compound; space group; system; method; remark; result
sodium bismuth disulfide; P-6m2; -; DFT-PBEsol; doubtful; average nearest-neighbour interatomic distance 2.638 Å
indium gallium aluminum nitride (InGa3Al2N6); Cm; (010)-plane biaxial strain: +3%, cell clamped out of plane; DFT-PBEsol; -; "average nearest-neighbour interatomic distance 1.965 Å; minimum distance from Ga to its nearest neighbors 1.953 Å; longest Ga–neighbour distance in the first coordination sphere 2.042 Å"
PtGe3Se3Te; P4/mmm; +2% uniaxial strain along [110], other dimensions held; DFT (r2SCAN); -; "average nearest-neighbour interatomic distance 2.750 Å; minimum distance from Pt to its nearest neighbors 2.750 Å; longest Pt–neighbour distance in the first coordination sphere 2.825 Å"
CdI2-type hafnium disulphide; -; shear strain of +1.12% between the [1-100] and [0001] directions; PBE+D3(BJ); -; "average nearest-neighbour interatomic distance 2.535 Å; minimum distance from S to its nearest neighbors 2.535 Å; longest S–neighbour distance in the first coordination sphere 2.537 Å"
Mg4SeTe3; P3m1; +1.5% biaxial strain in the (0001) plane, other dimensions held; DFT-PBE; -; "average nearest-neighbour interatomic distance 2.754 Å; minimum distance from Se to its nearest neighbors 2.604 Å; longest Se–neighbour distance in the first coordination sphere 2.728 Å"
PbCdSe2; R-3m; +3% biaxial strain in the (0001) plane, other dimensions held; DFT (r2SCAN); -; "average nearest-neighbour interatomic distance 2.997 Å; minimum distance from Se to its nearest neighbors 2.926 Å; longest Se–neighbour distance in the first coordination sphere 3.118 Å"
zirconium platinum sulfide (ZrPtS4); P2/m; shear strain of +6.75% between the [010] and [001] directions; PBE+D3(BJ); -; "average nearest-neighbour interatomic distance 2.445 Å; minimum distance from Zr to its nearest neighbors 2.536 Å; longest Zr–neighbour distance in the first coordination sphere 2.575 Å"
bismuth manganese trioxide; R3m; (11-20)-plane biaxial strain: -3%, cell clamped out of plane; DFT-PBE; -; "average nearest-neighbour interatomic distance 2.001 Å; minimum distance from O to its nearest neighbors 1.922 Å; longest O–neighbour distance in the first coordination sphere 2.269 Å"